Mo1 N2 Nb1 (No. 51), neutral vacancy on the Nb sublattice, 32-atom supercell, referenced to the pure elements
functional: HSE
remark: doubtful: it includes the strain energy of another functional's geometry
defect formation enthalpy ΔHf: 3.15 eV

Cu1 In1 Mg4 (100) surface (No. 15), d_slab = 7.6 Å
functional: r2SCAN+SOC
D(E) averaged from about 0.2 eV below to about 0.2 eV above EF: 0.507 states/eV per atom

Ca1 Mn1 O1 S1 (100) surface (No. 36), d_slab = 9.4 Å
functional: PET-OMat-S (machine-learned potential)
remark: not the ground state
surface formation energy: 0.78 J/m^2

Ga2 Rh1 Sc3 (110) surface (No. 123), d_slab = 9.3 Å
functional: GGA-PBEsol
calculated VBM–CBM gap: 0.00 eV

P2 Pd1 Rh1 Sr1 (No. 119), substitutional In impurity at the Pd site, 1-in-5 replacement
functional: HSE
remark: doubtful: it includes the strain energy of another functional's geometry
substitution energy: 1.94 eV

Ag2 Br4 Zn1 (No. 111)
functional: r²SCAN
bulk modulus K: 16 GPa

ordered Zr₀.₇₅Ti₀.₂₅Pd₃ (No. 164)
functional: SevenNet-l3i5 (machine-learned potential)
bulk modulus K: 168 GPa

Ag1 As1 Li2 Te4 (No. 121)
functional: r²SCAN
cell volume per atom: 30.3 A^3/atom

Ag3BiSe4 (Pmn21), neutral Ag vacancy (site 1 of 2), 32-atom cell
functional: r²SCAN
remark: doubtful: the cells may differ in a second way, such as a distortion that only some of them made, so their differences needn't come from the stated change
D(E) averaged from about 0.4 eV below to about 0.4 eV above EF: 0.588 states/eV per atom

Cr1 In1 S3, neutral Cr on the In site in a sheet, periodic cell with 20 atoms
functional: HSE
remark: doubtful
electron affinity (EA): 4.77 eV

Nb5 Ni1, film with its surfaces parallel to the (010) planes, thickness ≈ 13 Å, indexed as {110} in the underlying cubic cell, Ta substituted for the outermost Nb
functional: GGA-PBEsol
D(E) averaged from about 0.2 eV below to about 0.2 eV above EF: 1.187 states/eV per atom

Cu1 Pt4 (110) surface (No. 87), d_slab = 12.9 Å
functional: LDA
remark: doubtful: it includes the strain energy of another functional's geometry
surface formation energy: 2.99 J/m^2

ZrSe2Br2 (P-1), sheet, 1 layer
functional: LDA
ionization energy: 6.05 eV

Al1 Cu4 Sc1 (No. 216), substitutional Ga impurity at the Al site, 1-in-4 replacement
functional: r²SCAN
unit-cell parameter a: 6.890 Å
mean dopant–neighbour distance over the 16 closest atoms: 2.893 Å
ΔV/V (per-atom volumes): -0.119 %

Ir4Sb4TeS3 (R3)
functional: r²SCAN
electron band mass: 0.63 m0

C1 Ni1 O5 (No. 1), two-dimensional structure, 2 ML
functional: r²SCAN
remark: doubtful: the run may have ended in a false, metastable or unconverged electronic or spin state
total magnetic moment per atom: 0.14 μB per atom

Co3 Fe1 Pt4 (No. 139)
functional: r²SCAN
unit-cell parameter a: 5.405 Å
c: 7.437 Å

Rh2PdSi2 (P4/mbm), neutral Si-on-Rh antisite, 30-atom cell, from the pure elements
functional: PET-OMAD-S (machine-learned potential)
defect formation enthalpy ΔHf: 2.64 eV

Al2 Ba1 Te4 (101) surface (No. 125), d_slab = 7.8 Å
functional: HISS
calculated direct gap Eg,dir: 2.919 eV

Pb1 Po2 Sn1 (No. 166)
functional: GGA-PBEsol
cell volume per atom: 34.3 A^3/atom

Br6 Mg2 V1 (No. 12)
functional: PET-OMat-S+D3(BJ) (machine-learned potential)
bulk modulus K: 23 GPa

P1 Pb3 Zr5 (No. 193), substitutional Se impurity at the P site, 1-in-4 replacement
functional: LDA
D(E) averaged from about 0.4 eV below to about 0.4 eV above EF: 0.552 states/eV per atom

Sb1 Ti5 (010) surface (No. 65), d_slab = 13.0 Å
functional: HSE
remark: doubtful: it includes the strain energy of another functional's geometry
surface formation energy: 2.33 J/m^2

Au1 Ba1 Sc1 Te3 (110) surface (No. 63), d_slab = 8.3 Å
functional: HSEsol
calculated VBM–CBM gap: 1.57 eV

As1 Pd2 Te1 (No. 14), substitutional Ge impurity at the As site, 1-in-8 replacement
functional: GGA-PBEsol
D(E) averaged from about 0.4 eV below to about 0.4 eV above EF: 0.463 states/eV per atom

YPtAu2 (I-4m2), neutral Pt interstitial, 36-atom cell, from the pure elements
functional: r2SCAN+SOC
remark: doubtful: it includes the strain energy of another functional's geometry
defect formation enthalpy ΔHf: 1.76 eV

Ag5 Al1, film with its surfaces parallel to the (112̄0) planes, ≈9-Å-thick layer, film plane {110} in the underlying cubic frame
functional: HISS
work function φ: 4.17 eV

Ga1 Ni1 V1 (101̄0) surface (No. 194), d_slab = 10.7 Å
functional: r2SCAN+SOC
D(E) averaged from about 0.2 eV below to about 0.2 eV above EF: 0.900 states/eV per atom

Ga1 Ir1 Ru1 V1 (110) surface (No. 216), d_slab = 6.4 Å
functional: vdW-DF-cx
total magnetic moment per atom: 0.00 μB per atom

Ti3Pd2 (P4/mmm), (110) surface, 8.0 Å film
functional: MACE-MPA-0 (machine-learned potential)
surface formation energy: 1.67 J/m^2

B1 C3 Co2 Gd2 (No. 1)
functional: GGA-PBEsol
average nearest-neighbor distance for boron atoms: 1.490 Å

O4 Si1 Zn2 (No. 122), substitutional Mo impurity at the Si site, 1-in-6 replacement
functional: HSE
unit-cell parameter a: 7.056 Å
c: 6.584 Å
mean dopant–neighbour distance over the 4 closest atoms: 1.901 Å
ΔV/V (per-atom volumes): 2.500 %